With MS1, we obtain for LiFeF4 in Cmmm, no. 65 (remark: doubtful: it includes the strain energy of another functional's geometry) an energy of formation of -2.50 eV per atom. Calculations on Na2TiTeO6 in R3, no. 146 with DFT-PBEsol yield an energy of formation of -2.00 eV per atom. With DFT-PBEsol, we obtain for BaLaPd2P2 in P-3m1, no. 164 an energy of formation of -1.19 eV per atom. With WC, we obtain for Ba3SrSn2S8 in C2 (remark: doubtful: it includes the strain energy of another functional's geometry) an energy of formation of -1.46 eV per atom. Calculations on SrZnP in C2/m, no. 12 with DFT-PBEsol yield an energy of formation of -0.77 eV per atom. With PBEsol+D3(BJ), we obtain for Cs2LaBiTe4 in P2/m, no. 10 an energy of formation of -1.00 eV per atom. Calculations on ordered Ga0.75Al0.25As0.5Sb0.5 in R3m, no. 160 with DFT-PBEsol yield an energy of formation of -0.19 eV per atom. With PET-OMat-S (machine-learned potential), we obtain for Y4Al3N7 in R3m, no. 160 an energy of formation of -1.33 eV per atom. Calculations on MoCu2 in P6/mmm, no. 191 with DFT (r2SCAN) yield an energy of formation of 0.27 eV per atom. With TM, we obtain for TaWMoSi6 in Fmm2 an energy of formation of -0.60 eV per atom. Calculations on Zr2Tl in I4/mmm, no. 139 with DFT-PBEsol yield an energy of formation of -0.14 eV per atom. Calculations on Mg2Zn3HgO6 in C2, no. 5 with DFT-PBEsol yield an energy of formation of -1.58 eV per atom. Calculations on BaRu2Sn2 in I4/mmm, no. 139 with r2SCAN+rVV10 yield an energy of formation of -0.27 eV per atom. Calculations on IrNiGe in P4/nmm, no. 129 with SevenNet-0 (machine-learned potential) (remark: doubtful: it relaxed to a cell whose proportions differ from the given one's by over 8%) yield an energy of formation of -0.22 eV per atom. With optB88-vdW, we obtain for Ca2AgZn in P4/mmm, no. 123 an energy of formation of -0.35 eV per atom. Calculations on CdHgSeTe in P3m1 with DFT (LDA) (remark: doubtful: it includes the strain energy of another functional's geometry) yield an energy of formation of -0.24 eV per atom.